Calculated properties

crystal	symmetry	case	experiment	theory	remark	result
4H-SiC	-	silicon interstitial (Siᵢ), net magnetization 1 μB (q = +1), 0 μB (q = 0)	-	DD-r²SCAN	a lower state was found; one charge is never the lowest (negative U)	(+/0) thermodynamic transition level above the valence band edge 2.00 eV; (+/0) thermodynamic transition level below the conduction band edge 1.51 eV
ScAl₇N₈	Cm	zirconium dopant on an aluminum site (Zr_{Al}), ordered compound, not a random alloy, Wyckoff site 2a, 4 × N at d_avg = 1.91 Å	-	DD-RSH-CAM	less sure for a partly filled d or f shell; this method missed its lab check	(+/0) thermodynamic transition level above the valence band edge 4.85 eV; (+/0) thermodynamic transition level below the conduction band edge 1.16 eV; (0/-) thermodynamic transition level above the valence band edge 5.29 eV; (0/-) thermodynamic transition level below the conduction band edge 0.72 eV
an adatom of Cr on free-standing monolayer 2H-MoSe2	-	-	-	r²SCAN+rVV10 with spin–orbit coupling	such values missed their lab check	(+/0) thermodynamic transition level above the valence band edge 0.78 eV; (+/0) thermodynamic transition level below the conduction band edge 0.68 eV; (+1/0) charge transition level relative to the vacuum level -4.70 eV
Ge on S's site in free-standing monolayer 2H-WS2	-	-	-	DFT-HSE06	a charge is only barely stable; such values missed their lab check	(+/0) thermodynamic transition level above the valence band edge 0.09 eV; (+/0) thermodynamic transition level below the conduction band edge 2.27 eV; (+1/0) charge transition level relative to the vacuum level -6.03 eV
diamond cubic Si	Fd-3m	interstitial Hf, net spin 3 μB at charge +1 and 2 μB at charge 0	Si (Fd-3m): defect level below the conduction band = 0.4 eV (single crystal, for Hf, donor, interstitial, DLTS)	DD-r²SCAN	the spin is unsure	(+/0) thermodynamic transition level above the valence band edge 0.85 eV; (+/0) thermodynamic transition level below the conduction band edge 0.30 eV
CaF₂	Fm-3m	vanadium dopant on a calcium site	-	DFT-HSE06	less sure for a partly filled d or f shell; the host's gap may be too narrow; this method missed its lab check	(2+/+) thermodynamic transition level above the valence band edge 2.18 eV; (2+/+) thermodynamic transition level below the conduction band edge 7.26 eV; (+/0) thermodynamic transition level above the valence band edge 5.52 eV; (+/0) thermodynamic transition level below the conduction band edge 3.92 eV; (0/-) thermodynamic transition level above the valence band edge 8.71 eV; (0/-) thermodynamic transition level below the conduction band edge 0.74 eV
Ge	-	substitutional boron impurity (B_{Ge})	Ge (diamond, Fd-3m): defect level above the valence band = 0.011 eV (for B, shallow acceptor), defect level above the valence band = 0.01 eV (for B, acceptor)	DD-RSH-CAM + a hydrogenic model with r²SCAN's band mass	an unsure finite-size correction; spin-orbit coupling matters here, and is left out; this method missed its lab check	(0/-) thermodynamic transition level above the valence band edge 0.01 eV; (0/-) thermodynamic transition level below the conduction band edge 0.70 eV
substitutional Sn on the Se site in freestanding 1T-SnSe₂ monolayer	-	-	-	DFT-HSE06	such values missed their lab check	(-/2-) thermodynamic transition level above the valence band edge 2.09 eV; (-/2-) thermodynamic transition level below the conduction band edge -0.57 eV; (-1/-2) charge transition level relative to the vacuum level -4.49 eV
HfZrO₄	Pc	copper dopant on a hafnium site (Cu_{Hf}), net magnetization 4 μB (q = +1), 3 μB (q = 0)	-	DD-r²SCAN	one charge is never the lowest (negative U); the same atoms are lower as another defect; the spin is unsure; the host itself traps this carrier about as well	(+/0) thermodynamic transition level above the valence band edge 0.91 eV; (+/0) thermodynamic transition level below the conduction band edge 5.42 eV
HfO₂	Pca2₁	molybdenum dopant on a hafnium site (Mo_{Hf})	-	G0W0@r²SCAN + r²SCAN relaxation energies	less sure for a partly filled d or f shell; a charge may not be stable; the host's gap may be too narrow; not converged with the cell's size; not checked against measurements	(3-/4-) thermodynamic transition level above the valence band edge 5.59 eV
V_Mo–Vac_S defect complex in free-standing monolayer 2H-MoS₂	-	-	-	r²SCAN+rVV10	such values missed their lab check	(-/2-) thermodynamic transition level above the valence band edge 2.48 eV; (-/2-) thermodynamic transition level below the conduction band edge -0.71 eV; (-1/-2) charge transition level relative to the vacuum level -3.68 eV
sinoite (Si₂ON₂)	-	platinum interstitial (Ptᵢ)	-	G0W0@r²SCAN + r²SCAN relaxation energies	a lower state may be missing; spin-orbit coupling matters here, and is left out; less sure for a partly filled d or f shell; the host's gap may be too narrow; not converged with the cell's size; not checked against measurements	(+/0) thermodynamic transition level above the valence band edge 2.90 eV; (0/2-) thermodynamic transition level above the valence band edge 5.04 eV
α-Al₂O₃	-	calcium dopant on an aluminum site (Ca_{Al})	-	r²SCAN with HSE06 band edges + a polaron self-interaction correction	the host's gap may be too narrow; this method missed its lab check	(0/-) thermodynamic transition level above the valence band edge 1.85 eV; (0/-) thermodynamic transition level below the conduction band edge 6.26 eV
Pb₂ZrTiO₆	R3m	niobium dopant on a zirconium site (Nb_{Zr})	-	DD-RSH-CAM	less sure for a partly filled d or f shell; the carriers may be the host's own; a charge may not be stable; this method missed its lab check	(0/-) thermodynamic transition level above the valence band edge 3.61 eV; (0/-) thermodynamic transition level below the conduction band edge 0.78 eV
tetragonal BaTiO₃	-	copper interstitial (Cuᵢ)	-	DFT-HSE06	the perfect host is probably unstable at 0 K; a lower state may be missing; less sure for a partly filled d or f shell; the host's gap is unsure; this method missed its lab check	(3+/2+) thermodynamic transition level above the valence band edge 0.96 eV; (3+/2+) thermodynamic transition level below the conduction band edge 2.40 eV; (2+/+) thermodynamic transition level above the valence band edge 2.61 eV; (2+/+) thermodynamic transition level below the conduction band edge 0.76 eV
InGaZnO₄	P2/m	vacancy-tin pair (V_{Ga}–Sn_{In}), ordered cation arrangement, most stable geometry at each charge q	-	DFT-HSE06	its two charges lie on unlike sites or axes; not checked against measurements	(-/2-) thermodynamic transition level above the valence band edge 1.35 eV; rate of change with pressure of E_T − E_V for the (-1/-2) level -4 meV/GPa; rate of change with pressure of E_C − E_T for the (-1/-2) level 27 meV/GPa
an extra Tl atom in organosilicate glass (SiCOH) with two methyl groups to three Si	-	mean over cells' lowest sites	-	r²SCAN+rVV10 on r²SCAN geometries	not checked against measurements; the glass is a bond-switching model; charge or spin leaves the guest in some cells; inside a band	(2+/+) thermodynamic transition level above the valence band edge -1.15 eV
GeAsSe	Pnna	boron interstitial (Bᵢ)	-	DD-RSH-CAM	a charge may not be stable; a lower state may be missing; the guest may have taken a host atom's site; this method missed its lab check	(3+/+) thermodynamic transition level above the valence band edge 0.21 eV; (3+/+) thermodynamic transition level below the conduction band edge 2.27 eV
beta-Si₃N₄	P6₃/m	aluminum interstitial (Alᵢ)	-	G0W0@r²SCAN + r²SCAN relaxation energies	a lower state may be missing; a charge may not be stable; an unsure finite-size correction; the carriers may be the host's own; the host's gap may be too narrow; not converged with the cell's size; not checked against measurements	(4-/5-) thermodynamic transition level above the valence band edge 6.07 eV
m-ZrO₂	-	chromium dopant on a zirconium site (Cr_{Zr}), net magnetization 2 μB (q = 0), 3 μB (q = -1)	-	DFT-r2SCAN	this method missed its lab check	(0/-) thermodynamic transition level above the valence band edge 1.21 eV; (0/-) thermodynamic transition level below the conduction band edge 2.94 eV
H_Se defect in a free-standing GaSe monolayer	-	-	-	rev-vdW-DF2	such values missed their lab check	(+/0) thermodynamic transition level above the valence band edge 0.96 eV; (+/0) thermodynamic transition level below the conduction band edge 0.90 eV; (+1/0) charge transition level relative to the vacuum level -5.05 eV; (0/-) thermodynamic transition level above the valence band edge 1.17 eV; (0/-) thermodynamic transition level below the conduction band edge 0.69 eV; (0/-1) charge transition level relative to the vacuum level -4.85 eV
zinc-blende SiGe	-	vacancy-phosphorus pair (V_{Si}–P_{Ge}), atomically ordered alloy, global-minimum geometry for each charge state q	-	DFT-r2SCAN	one charge would lose its carrier to a band; not checked against measurements	(+/0) thermodynamic transition level above the valence band edge -0.01 eV; rate of change with pressure of E_T − E_V for the (+1/0) level -19 meV/GPa; rate of change with pressure of E_C − E_T for the (+1/0) level 1 meV/GPa
AlN	-	carbon interstitial (Cᵢ), net magnetization 0 μB (q = +2), 1 μB (q = +1), metastable geometry for q = +2	-	DFT-HSE06	-	(2+/+) thermodynamic transition level above the valence band edge 2.11 eV; (2+/+) thermodynamic transition level below the conduction band edge 3.49 eV
one N atom replacing one O atom in amorphous In-Ga oxide (In:Ga atomic ratio 2:1)	-	O site, first coordination shell in the undefected structure: 2 Ga (1.87, 1.92 Å) + 1 In (2.24 Å)	-	DFT-r2SCAN	a learned potential made the glass; not checked against measurements, and a related check on crystals missed; one site in one model; may include the glass's own relaxation	(+/-) thermodynamic transition level above the valence band edge 1.35 eV